DFT results

V₃Cr₂Rh in P4/mmm, No. 123
functional: r²SCAN
volume magnetization μ_0M: 0.036 T
electron spin polarisation at ε_F: 79 %